Crystal & Case & Theory & Remark & Bader charge of Ti (ground state) [e] & Bader charge of Ti (with the core hole, counting its charge) [e] \\
\hline
clean TiN(100) & surface Ti atom (bonded to 5 N, and to Cl of the adsorbate; 0.1 Å below the adsorbate-free surface's top heavy atom; one of 2 alike) beside the adsorbed product of the step TiCl3* → TiCl2* + Cl* (earlier: TiCl4 dissociates at its bond to Cl), coverage 0.86 × 10¹⁴ cm⁻² & r2SCAN on r2SCAN+rVV10 geometries & the product may have lower forms & 1.82 & 1.44 \\